DFT results

compound & space group & system & functional & remark & specific surface energy [J m-2] \\
\hline
barium copper cobalt fluoride (BaCuCoF$_{6}$) & C2, No. 5 & (100) surface, 8.4 Å film & PET-OMat-S (machine-learned potential) & - & 0.36 \\
Ti2Sn & I4/mmm & (001) surface, 18.0 Å film & HSE06 & doubtful: it includes the strain energy of another functional's geometry & 2.73 \\
Al2 As4 B1 In1 (11-20) & R3m, No. 160 & 9.8 Å film & HSE12 & doubtful: it includes the strain energy of another functional's geometry & 0.45 \\
tantalum ruthenium cobalt silicide (Ta$_{2}$RuCoSi$_{2}$) & R-3m, No. 166 & (11-20) surface, 5.9 Å film & HISS+SOC & doubtful: it includes the strain energy of another functional's geometry & 2.25 \\
intermetallic MgSc$_{5}$Ni$_{4}$ (110) & P4/mmm, No. 123 & 8.9 Å film & r²SCAN+rVV10 & - & 1.49 \\
intermetallic V$_{3}$Al (010) & Cmmm, No. 65 & 4.2 Å film & r2SCAN & - & 2.13 \\
intermetallic Sc$_{3}$CoIn (10-10) & P6$_{3}$/mmc, No. 194 & 11.8 Å film & PBEsol & - & 1.05 \\
gold tin antimonide (AuSn$_{4}$Sb) & C2/c, No. 15 & (010) surface, 8.7 Å film & PET-OMAD-S (machine-learned potential) & - & 0.55 \\
intermetallic ZrAu (110) & P4/mmm, No. 123 & 10.7 Å film & r2SCAN & - & 1.47 \\
hafnium zirconium nitride (Hf$_{2}$Zr$_{2}$N$_{3}$) & C2/m, No. 12 & (001) surface, 10.8 Å film & PBEsol & - & 2.19 \\
Ba4 Cl1 Sb1 Te2 (100) & I4/mmm, No. 139 & 10.3 Å film & r²SCAN+D3(BJ)-ATM & - & 0.37 \\
nickel indium carbide (Ni$_{6}$In$_{2}$C) & Fm-3m, No. 225 & (111) surface, 17.3 Å film & HSE06 & doubtful: it includes the strain energy of another functional's geometry & 1.47 \\
nickel silicide (Ni$_{5}$Si) & Pmmn, No. 59 & (001) surface, 9.8 Å film & HSE06 & doubtful: it includes the strain energy of another functional's geometry & 1.98 \\
Ga2AlB2As5 & Cm & (010) surface, 3.7 Å film & HSE06 & - & 0.57 \\
wolframite-type MgMoO$_{4}$ (001) & - & 9.8 Å film & r²SCAN+rVV10 & - & 1.17 \\
intermetallic Rh$_{3}$CuGa$_{4}$ (100) & I4/mmm, No. 139 & 8.0 Å film & r2SCAN & - & 1.34 \\